Within harmonic transition-state theory on r²SCAN+rVV10//rev-vdW-DF2, the reaction Co(tmeda)Cl2* → CoCl2* + tmeda* on Si-terminated CoSi2(111) (tmeda: tetramethylethylenediamine) (remark: the same calculation in rev-vdW-DF2 missed its lab check on barriers; the barrier may be far too high, as the path may not begin at the reactant's lowest pose; only an estimate, as no saddle converged) is found to have a log10 k_fwd (s⁻¹) at 200 °C of 9.1, a log10 k_fwd (s⁻¹) at 300 °C of 9.4, a log10 k_fwd (s⁻¹) at 400 °C of 9.7, a log10 of the backward rate constant in site⁻¹ s⁻¹ at 300 °C and unit coverages of 6.3 and a log₁₀ of the surface reaction probability per collision from the gas phase at 300 °C of 0.0.
Within harmonic transition-state theory on RPBE//rev-vdW-DF2, the reaction CCHOH* → CCHO* + H* on Ru(0001) is found to have a log10 k_fwd (s⁻¹) at 200 °C of 7.2, a log10 k_fwd (s⁻¹) at 300 °C of 8.3, a log10 k_fwd (s⁻¹) at 400 °C of 9.1 and a log10 of the backward rate constant in site⁻¹ s⁻¹ at 300 °C and unit coverages of 7.9.